Q: What does ωB97X-D3(BJ) give for gaseous SbEtCl2⁻ (doublet, anion of: dichloro(ethyl)antimony)?
A: The Sb–C distance (center to ligand) is 2.152 Å, the Sb–Cl distance (center to ligand) is 2.613 Å, the C–Sb–Cl angle is 85 deg and the ∠Cl–Sb–Cl is 168 deg.

Task: estimate the scalar-relativistic CCSD(T) result for an isolated neutral S–Os atom pair (lowest state found, impact parameter b = 0, vs. Ecm) (remark: not checked against measurements).
Answer: minimum internuclear distance at a collision energy of 300 eV 0.821 Å, minimum internuclear distance at a collision energy of 1000 eV 0.586 Å and minimum internuclear distance at a collision energy of 3000 eV 0.414 Å